Q: What does r2SCAN+U give for Y3GaO6 (space group R-3) (no spin)?
A: The heat of formation is -3.49 eV/atom.

Q: What does r2SCAN meta-GGA give for NbGe6 (space group I4/mmm)?
A: The heat of formation is 0.23 eV/atom.

Task: estimate the r2SCAN meta-GGA result for Ti3Mn4AlH (space group I-4m2).
Answer: heat of formation -0.23 eV/atom

Task: estimate the r2SCAN+rVV10 result for WSe3 (space group P212121).
Answer: heat of formation -0.44 eV/atom

Q: What does r2SCAN+rVV10 give for Fe2CuAuP2 (space group Cm)?
A: The heat of formation is -0.29 eV/atom.

Task: estimate the HSE06 hybrid DFT result for MgVO2 (space group R-3m).
Answer: heat of formation -2.65 eV/atom

Task: estimate the r2SCAN meta-GGA result for KNaRu2O6 (space group P4/mmm).
Answer: heat of formation -1.34 eV/atom

Q: What does r2SCAN+rVV10 give for Bi2ZrSnS6 (space group P21/m)?
A: The heat of formation is -0.84 eV/atom.

Q: What does r2SCAN meta-GGA give for Ba3HfSe5 (space group P-1)?
A: The heat of formation is -2.13 eV/atom.

Q: What does r2SCAN+U give for BaTi2O4 (space group Cm)?
A: The heat of formation is -3.17 eV/atom.

Task: estimate the r2SCAN meta-GGA result for Y5C3P (space group C2/m).
Answer: heat of formation -0.73 eV/atom

Q: What does r2SCAN meta-GGA give for Cu2MgIn2S5 (space group Cm)?
A: The heat of formation is -0.82 eV/atom.

Q: What does r2SCAN+rVV10 give for C3N (space group C2/m)?
A: The heat of formation is 0.21 eV/atom.

Q: What does r2SCANh give for CaMgTe2 (space group R-3m)?
A: The heat of formation is -1.49 eV/atom.

Q: What does r2SCAN meta-GGA give for BaCu2S2 (space group P21/c)?
A: The heat of formation is -1.13 eV/atom.

Q: What does r2SCAN+rVV10 give for Fe2HfSe4 (space group P4122)?
A: The heat of formation is -0.76 eV/atom.